[transition-state theory on rev-vdW-DF2//r²SCAN+rVV10] bare Cu(111) surface, reaction Ru(tmm)(CO)3 → Ru(tmm)(CO)2* + CO* (Ru(tmm)(CO)3 = tricarbonyl(trimethylenemethane)ruthenium) at a full inhibitor layer of 1-hexyne (bound by BuCCH → C6H9* + ½ H2; 6.1 per nm²), less one molecule per cell,, A = 1.48 nm², P = 10 Pa (remark: not checked against measurements; from a constrained structure, not a true saddle; the inhibitors move aside, over an unknown barrier; the product can fall back, so it assumes a further step that takes 1 s; the top may be a constrained point on the way into the layer; with estimated vibrations): log₁₀ of the net reaction rate per surface site (s⁻¹) at 150 °C, side reactions ignored = -23.4, log₁₀ of the net reaction rate per surface site (s⁻¹) at 250 °C, side reactions ignored = -19.4, log₁₀ of the net reaction rate per surface site (s⁻¹) at 350 °C, side reactions ignored = -17.9
[transition-state theory on r²SCAN+rVV10] a-Si3N4 with 4.3 NH2/nm² and 4.3 NH/nm², reaction N-H* + Hf(MeCp)2Me(OMe) → N-Hf(MeCp)2Me* + MeOH (Hf(MeCp)2Me(OMe) = methoxo(methyl)bis(methylcyclopentadienyl)hafnium) at a full inhibitor layer of acetylacetone (enol) (bound by Hacac + NH2* → C5H7O2* + NH3; 3.4 per nm²), less one molecule per cell,, A = 1.16 nm², P = 10 Pa (remark: not checked against measurements; a higher saddle may lie on the way; a spectator ligand has slipped on or left its metal; its edge-sharing tetrahedra may be unusually reactive; one patch of a glass that a learned potential made; the slab has a lower form; with estimated vibrations): log₁₀ of the net reaction rate per surface site (s⁻¹) at 150 °C, side reactions ignored = -35.0, log₁₀ of the net reaction rate per surface site (s⁻¹) at 250 °C, side reactions ignored = -29.3, log₁₀ of the net reaction rate per surface site (s⁻¹) at 350 °C, side reactions ignored = -25.4
[transition-state theory on r²SCAN+rVV10] amorphous SiO2 surface with an OH density of 4.1 nm⁻², reaction [C6H4N3]* + Hf(NMe2)4 → NMe2* + [C6H4N3]Hf(NMe2)3 (Hf(NMe2)4 = tetrakis(dimethylamido)hafnium) at a full inhibitor layer of benzotriazole (bound by benzotriazole + OH* → C6H4N3* + H2O; 2.1 per nm²), less one molecule per cell,, A = 1.45 nm², P = 10 Pa (remark: not checked against measurements; an unconfirmed saddle; one patch of a glass that a learned potential made; the reference layer relaxed to a lower form; the slab has a lower form; with estimated vibrations): log₁₀ of the net reaction rate per surface site (s⁻¹) at 150 °C, side reactions ignored = 3.4, log₁₀ of the net reaction rate per surface site (s⁻¹) at 250 °C, side reactions ignored = 2.0, log₁₀ of the net reaction rate per surface site (s⁻¹) at 350 °C, side reactions ignored = 1.1
[transition-state theory on optB88-vdW//r²SCAN+rVV10] bare Ru(0001) surface, reaction HfCp(NMe2)3 → C11H22HfN3* + H* (by C-H scission; HfCp(NMe2)3 = (cyclopentadienyl)tris(dimethylamido)hafnium) at a full inhibitor layer of 2,2,6,6-tetramethyl-3,5-heptanedione (enol) (bound by Hthd → C11H19O2* + ½ H2; 1.9 per nm²), A = 1.57 nm², P = 10 Pa (remark: not checked against measurements; a product has no bond to the surface, and might desorb; assumes that the H is carried off; with estimated vibrations): log₁₀ of the net reaction rate per surface site (s⁻¹) at 150 °C, side reactions ignored = -22.5, log₁₀ of the net reaction rate per surface site (s⁻¹) at 250 °C, side reactions ignored = -19.5, log₁₀ of the net reaction rate per surface site (s⁻¹) at 350 °C, side reactions ignored = -17.5
[transition-state theory on r²SCAN+rVV10] TiN(111), with a full layer of O in the places of the next N, and H on one O in three, carrying the product of Mo(CO)6 → Mo(CO)5* + CO, reaction Mo(CO)5* + H2 → Mo(CO)4(H2)* + CO, A = 0.93 nm², P = 10 Pa (remark: not checked against measurements; the ligand could probably leave far faster unaided; the precursor's own reaction is doubtful; the saddle may be that of another motion): log₁₀ of the net reaction rate per surface site (s⁻¹) at 150 °C, side reactions ignored = -7.6, log₁₀ of the net reaction rate per surface site (s⁻¹) at 250 °C, side reactions ignored = -5.1, log₁₀ of the net reaction rate per surface site (s⁻¹) at 350 °C, side reactions ignored = -3.3, log₁₀ of the net reaction rate per surface site (s⁻¹) at 450 °C, side reactions ignored = -2.0
[transition-state theory on rev-vdW-DF2//r²SCAN+rVV10] amorphous HfO2 surface with an OH density of 6.7 nm⁻², reaction Ru(tmm)(CO)3 → Ru(tmm)(CO)2* + CO (Ru(tmm)(CO)3 = tricarbonyl(trimethylenemethane)ruthenium) at a full inhibitor layer of acetic acid (bound by AcOH + OH* → C2H3O2* + H2O; 6.7 per nm²), A = 1.19 nm², P = 10 Pa (remark: not checked against measurements; a structure isn't fully relaxed; a surface atom is drawn up, over an unknown barrier; from a constrained structure, not a true saddle; one patch of a glass that a learned potential made; other bonds change too; the final products' energy is unknown; with estimated vibrations): log₁₀ of the net reaction rate per surface site (s⁻¹) at 150 °C, side reactions ignored = -47.7, log₁₀ of the net reaction rate per surface site (s⁻¹) at 250 °C, side reactions ignored = -38.7, log₁₀ of the net reaction rate per surface site (s⁻¹) at 350 °C, side reactions ignored = -32.5
[transition-state theory on r²SCAN+rVV10] amorphous Al2O3 with 7.2 OH per nm², reaction [C6H13S]* + MoO2Cl2 → Cl* + [C6H13S]MoO2Cl at a full inhibitor layer of hexanethiol (bound by HexSH + OH* → C6H13S* + H2O; 4.5 per nm²), less one molecule per cell,, 1.11 nm² cell, gas at 10 Pa (remark: not checked against measurements; from a constrained structure, not a true saddle; one patch of a glass that a learned potential made; the products lie above the transition state; the separated products may be too high; the slab has a lower form; the top may be a constrained point on the way into the layer; with estimated vibrations): log₁₀ of the net reaction rate per surface site (s⁻¹) at 250 °C, side reactions ignored = -2.0, log₁₀ of the net reaction rate per surface site (s⁻¹) at 400 °C, side reactions ignored = -1.6, log₁₀ of the net reaction rate per surface site (s⁻¹) at 550 °C, side reactions ignored = -1.3
[transition-state theory on rev-vdW-DF2//r²SCAN+rVV10] amorphous Ta2O5 with 4.7 OH per nm², reaction [C4H9S]* + HfCl4 → Cl* + [C4H9S]HfCl3 at a full inhibitor layer of butanethiol (bound by BuSH + OH* → C4H9S* + H2O; 3.1 per nm²), 1.27 nm² cell, gas at 10 Pa (remark: not checked against measurements; a lower path may exist; from a constrained structure, not a true saddle; in the adsorbed product the ligand only bridges to the surface; one patch of a glass that a learned potential made; the product can fall back, so it assumes a further step that takes 1 s; the products lie above the transition state; the slab has a lower form; the top may be a constrained point on the way into the layer; with estimated vibrations): log₁₀ of the net reaction rate per surface site (s⁻¹) at 150 °C, side reactions ignored = -3.2, log₁₀ of the net reaction rate per surface site (s⁻¹) at 250 °C, side reactions ignored = -0.9, log₁₀ of the net reaction rate per surface site (s⁻¹) at 350 °C, side reactions ignored = 0.2
[transition-state theory on rev-vdW-DF2//r²SCAN+rVV10] bare W(110) surface, reaction Hf(OtBu)4 → C16H35HfO4* + H* (by C-H scission; Hf(OtBu)4 = tetrakis(tert-butoxo)hafnium) at a full inhibitor layer of trimethoxy(propyl)silane (bound by Si(nPr)(OMe)3 → SiC5H13O2* + CH2O* + ½ H2; 2.0 per nm²), less one molecule per cell,, A = 1.48 nm², P = 10 Pa (remark: not checked against measurements; assumes that the H is carried off; the reference layer relaxed to a lower form; with estimated vibrations): log₁₀ of the net reaction rate per surface site (s⁻¹) at 150 °C, side reactions ignored = -0.7, log₁₀ of the net reaction rate per surface site (s⁻¹) at 250 °C, side reactions ignored = -2.0, log₁₀ of the net reaction rate per surface site (s⁻¹) at 350 °C, side reactions ignored = -2.8
[transition-state theory on r²SCAN+rVV10] bare Mo(110) surface, reaction MoO2Cl2 → MoOCl2* + O* at a full inhibitor layer of 3-hexyne (bound by hexyne → C6H9* + ½ H2; 3.3 per nm²), A = 1.54 nm², P = 10 Pa (remark: not checked against measurements; from a constrained structure, not a true saddle; other bonds change too; the adsorbed precursor is ionized, so this holds only at about one per cell; the top may be a constrained point on the way into the layer; with estimated vibrations): log₁₀ of the net reaction rate per surface site (s⁻¹) at 250 °C, side reactions ignored = -2.4, log₁₀ of the net reaction rate per surface site (s⁻¹) at 400 °C, side reactions ignored = -2.0, log₁₀ of the net reaction rate per surface site (s⁻¹) at 550 °C, side reactions ignored = -1.8
[transition-state theory on r²SCAN+rVV10] Cu2O(100) surface bearing 5.6 bridging OH groups per nm², representing the native oxide of copper, reaction butanal → C4H7O* + H* (by C-H scission), A = 1.43 nm², P = 10 Pa (remark: this method missed its lab check on sticking probabilities; a by-product's leaving isn't counted; the product can fall back, so it assumes a further step that takes 1 s; with estimated vibrations): log₁₀ of the net reaction rate per surface site (s⁻¹) at 150 °C, side reactions ignored = -10.6, log₁₀ of the net reaction rate per surface site (s⁻¹) at 250 °C, side reactions ignored = -11.4, log₁₀ of the net reaction rate per surface site (s⁻¹) at 350 °C, side reactions ignored = -11.9, log₁₀ of the net reaction rate per surface site (s⁻¹) at 450 °C, side reactions ignored = -12.2
[transition-state theory on rev-vdW-DF2//r²SCAN+rVV10] amorphous MoO3 with 4.1 OH per nm² (a model of molybdenum's native oxide), reaction [C4H9O3P]H* + HfCl4 → [C4H9O3P]HfCl3* + HCl at a full inhibitor layer of butylphosphonic acid (bound by BuPO3H2 + OH* → PC4H10O3* + H2O; 3.4 per nm²), 1.46 nm² cell, gas at 10 Pa (remark: not checked against measurements; a chelated product may be lower; a structure isn't fully relaxed; from a constrained structure, not a true saddle; one patch of a glass that a learned potential made; with estimated vibrations): log₁₀ of the net reaction rate per surface site (s⁻¹) at 150 °C, side reactions ignored = 4.2, log₁₀ of the net reaction rate per surface site (s⁻¹) at 250 °C, side reactions ignored = 4.1, log₁₀ of the net reaction rate per surface site (s⁻¹) at 350 °C, side reactions ignored = 4.1